An inhibitor layer of trichloro(propyl)silane (bound by Si(nPr)Cl3 + H* → SiC3H7Cl2* + HCl) on amorphous SiO2 with a methylated surface, used as a model of SiOCH, having 2.8 Si-CH3 and 1.4 OH per square nanometer (1.45 nm² periodic slab model) was studied in rev-vdW-DF2//r2SCAN+rVV10 (remark: r2SCAN+rVV10 missed its lab check on layers' densities and losses; another form might fill its gaps; one patch of a glass that a learned potential made; the slab may have a lower form; this layer may not form), where its saturation coverage (until sites run out or further molecules gain over 0.6 eV less than the first) equals 0.7 molecules per nm².
Within ωB97M-V//r2SCAN+rVV10, an inhibitor layer of benzenethiol (bound by PhSH + OH* → C6H5S* + H2O) on amorphous Al2O3 surface with an OH density of 7.2 nm⁻² (1.11 nm² periodic slab model) (remark: r2SCAN+rVV10 missed its lab check on layers' densities and losses; one patch of a glass that a learned potential made; the full layer is unfavourable at 200 °C and 100 Pa; the slab has a lower form) is found to have a saturation coverage (until sites run out or further molecules gain over 0.6 eV less than the first) of 3.6 molecules per nm².
An inhibitor layer of N,N-dimethylaniline (bound by PhNMe2 → C8H10N* + ½ H2) on bare Ru(0001) (1.57 nm² cell) was studied in RPBE//r2SCAN+rVV10 (remark: r2SCAN+rVV10 missed its lab check on layers' densities and losses), where its saturation coverage (until sites run out or further molecules gain over 2.0 eV less than the first) equals 1.9 molecules per nm².
Within r2SCAN+rVV10, an inhibitor layer of bis(dimethylamino)dimethylsilane (bound by SiMe2(NMe2)2 → SiC4H12N* + C2H6N*) on bare (001) face of TiSi2 in the C54 structure (Strukturbericht notation) (1.57 nm² periodic slab model) (remark: this method missed its lab check on layers' densities and losses; the slab has a lower form) is found to have a saturation coverage (until sites run out or further molecules gain over 0.6 eV less than the first) of 1.3 molecules per nm².
An inhibitor layer of benzotriazole (bound by benzotriazole → C6H4N3* + ½ H2) on bare copper(111) (1.48 nm² periodic slab model) was studied in RPBE//r2SCAN+rVV10 (remark: r2SCAN+rVV10 missed its lab check on layers' densities and losses), where its saturation coverage (until sites run out or further molecules gain over 0.7 eV less than the first) equals 4.0 molecules per nm².
An inhibitor layer of 1,3-diisopropylimidazol-2-ylidene (bound by IiPr → C9H15N2* + ½ H2) on bare Mo(110) (1.54 nm² cell) was studied in rev-vdW-DF2//r2SCAN+rVV10 (remark: r2SCAN+rVV10 missed its lab check on layers' densities and losses), where its saturation coverage (until sites run out or further molecules gain over 2.0 eV less than the first) equals 2.0 molecules per nm².
Within optB88-vdW//r2SCAN+rVV10, an inhibitor layer of butanethiol (bound by BuSH → C4H9S* + H*) on adsorbate-free amorphous HfO2 (1.19 nm² periodic slab model) (remark: r2SCAN+rVV10 missed its lab check on layers' densities and losses; one more molecule would fit; one patch of a glass that a learned potential made) is found to have a saturation coverage (until sites run out or further molecules gain over 0.5 eV less than the first) of 1.7 molecules per nm².
Within optB88-vdW//r2SCAN+rVV10, an inhibitor layer of dichlorodimethylsilane (bound by SiMe2Cl2 → SiC2H6* + 2 Cl*) on bare tungsten(110) (1.48 nm² periodic slab model) (remark: r2SCAN+rVV10 missed its lab check on layers' densities and losses; its electronic state is in doubt) is found to have a saturation coverage (until sites run out or further molecules gain over 0.7 eV less than the first) of 2.0 molecules per nm².